## the gas-phase ion-pair formation e⁻ + Mo(EtCp)(CO)(NO) → Mo(EtCp)(CO)⁺ + NO⁻ + e⁻
r²SCAN-D4//ωB97X-D3(BJ) results
remark: not checked against measurements
thermochemical threshold at 0 K: 9.70 eV

## CH3NC(CH2)NCH2 on Ru(10-11)
RPBE//rev-vdW-DF2 results
remark: the same calculation in rev-vdW-DF2 missed its lab check
formation energy referenced to gas-phase CH4, NH3 and H2: 5.51 eV

## free-standing fluorite-type CeO2 (Fm-3m) nanosheet with (111) faces and 2 cation layers, adsorbate-free
r²SCAN+rVV10 results
remark: this method missed its lab check
cation interlayer relaxation Δd_1,2 vs. bulk (counted from the surface inward, top and bottom averaged): -1.3 %

## bulk MgCl2 in R-3m, etch reaction MgCl2(s) + iPrOH(g) → MgCl(OiPr)(g) + HCl(g)
rev-vdW-DF2//r²SCAN+rVV10 results
remark: only r2SCAN+rVV10 has a lab check's verdict
overall ΔE per removed atom: 3.19 eV

## zinc–barium neutral-atom pair in isolation, lowest-energy electronic solution found
scalar-relativistic r²SCAN results
HOMO energy at 0.3 Å: -2.81 eV
HOMO energy at 0.35 Å: -2.97 eV
HOMO energy at 0.4 Å: -2.29 eV
HOMO energy at 0.45 Å: -3.44 eV
HOMO energy at 0.5 Å: -4.10 eV
HOMO energy at 0.6 Å: -3.02 eV

## Si(100)-(2×1), with one H on each dimer atom, etch step (*Ge)2(*SiH)SiH + F2(g) → (*Ge)(*SiH)SiHF + *GeF (F2 breaking the Si-Ge back bond; Ge in place of two of the site's Si neighbours), 1.18 nm² cell
r²SCAN+rVV10 results
ΔZPE of reaction (separated reactants → product): 0.06 eV

## bond scission of adsorbed CH3C(C)CH3 that gives CH3C(C)CH2* and H* on rhodium (111)
harmonic transition-state theory on rev-vdW-DF2 results
remark: this method missed its lab check on barriers
log10 of the forward rate constant in s⁻¹ at 200 °C: 6.5
log10 of the forward rate constant in s⁻¹ at 300 °C: 7.6
log10 of the forward rate constant in s⁻¹ at 400 °C: 8.4
log10 of the reverse rate constant in s⁻¹ at 300 °C, per site at unit coverages: 7.2

## CoSi in P213, free-standing 0.66 nm thick (100) film, 12 atomic layers, both faces Co/Si-terminated and cut 0.87 Å above the next Co/Si layer
RPBE on rescaled r²SCAN geometries results
remark: this method missed its lab check on elements' work functions
Φ: 4.43 eV

## bare AlN(10-10), surface Al atom (bonded to 3 N, and to Cl of the adsorbate; level with the adsorbate-free surface's top heavy atom; Al-N 1.84 to 1.92 Å, Al-adsorbate Cl 2.28 Å; one of 2 alike) beside intact adsorbed ZrCl4, coverage 1.08 per nm²
r²SCAN ΔSCF on r²SCAN+rVV10 geometries results
remark: its lab check passed, but had no case like this; its calibration, in a metal, may not carry over
EB(Al 2p3/2) (adsorbate-free surface E_vac = 0, calibrated to one experimental line): 78.78 eV

## the reaction TaI2* → TaI* + I* on Al-terminated Al3Ta(110)
optB88-vdW//rev-vdW-DF2 results
remark: this method puts whole depositions too far uphill
reaction energy for separately adsorbed reactants and products: 0.50 eV

## the reaction Si3H8* → SiH3SiHSiH3* + H* on Si-terminated CoSi2(111) precovered with 6.3 CH2CHCH2 per nm², 1.12 nm² cell
RPBE//rev-vdW-DF2 results
remark: not checked against measurements; the surface itself rearranges; an adsorbed state may be short-lived; the search may have missed a lower arrangement of the layer
reaction energy for separately adsorbed reactants and products: 1.44 eV

## N/Ti-terminated TiN(100) with adsorbed CNH2
optB88-vdW//rev-vdW-DF2 results
remark: the same calculation in rev-vdW-DF2 missed its lab check
formation energy referenced to gas-phase CH4, NH3 and H2: 2.73 eV

## Hf(NEt2)4 adsorbed on amorphous SiO2 with 4.1 OH per nm², molecularly adsorbed at 0.34 per nm²
r²SCAN+rVV10 results
remark: one small patch, and a learned potential made the glass; the surface is metastable, as it has a lower form; at best metastable, as a reacted form is lower in r2SCAN+rVV10
min. d(H···N), H-bond with surface O-H as the donor: 1.62 Å
largest Hf-N bond length change, adsorbed minus free molecule: 0.059 Å
largest C-N bond length change, adsorbed minus free molecule: 0.027 Å
largest change in C-C bond length on adsorption: -0.011 Å

## H3O⁺-mediated Si–O bond hydrolysis in Si(CH3)3–OSiH3 (low-k SiCOH cluster model) in aqueous solution, 3 more waters included explicitly, 1 mol dm⁻³ etchant, proceeds directly with no adduct
ωB97M-V/SMD//B3LYP-D4 results
remark: this method missed its lab check; probably too high, as the hydronium must stay beside the bond
ΔE‡_elec(gas) contribution to ΔG‡ (25 °C): 22.6 kJ/mol
solvation contribution to the Gibbs free energy of activation (implicit solvent, 25 °C): 16.9 kJ/mol
ΔZPE‡ at 25 °C: 5.6 kJ/mol
thermal enthalpy correction to ΔG‡ (excluding ZPE) at 25 °C: 1.5 kJ/mol
entropic barrier −TΔS‡ at 25 °C: 46.8 kJ/mol

## dissociation of adsorbed AlHI2 into adsorbed AlHI and an adsorbed I atom on Al-terminated γ-TiAl(110)
harmonic transition-state theory on rev-vdW-DF2 results
remark: this method missed its lab check on barriers
log10 of the forward rate constant in s⁻¹ at 200 °C: 10.2
log10 of the forward rate constant in s⁻¹ at 300 °C: 10.6
log10 of the forward rate constant in s⁻¹ at 400 °C: 10.9
log10 of the reverse rate constant in s⁻¹ at 300 °C, per site at unit coverages: 12.3
log10 γ at 300 °C, γ = reaction probability per gas-surface collision: 0.0

## amorphous Al2O3 with 7.2 OH per nm², reaction O-H* + MoCp2H2 → O-MoH2(C5H5)* + CpH (MoCp2H2 = bis(cyclopentadienyl)dihydridomolybdenum) at a full inhibitor layer of (dimethylamino)trimethylsilane (bound by SiMe3(NMe2) + H* → SiC3H9* + C2H7N; 2.7 per nm²), 1.11 nm² cell, gas at 10 Pa
transition-state theory on ωB97M-V//r²SCAN+rVV10 results
remark: not checked against measurements; from a constrained structure, not a true saddle; one patch of a glass that a learned potential made; the slab has a lower form; with estimated vibrations
log10 of the surface reaction rate constant relative to the adsorbed state, k in s⁻¹, T = 250 °C: -32.3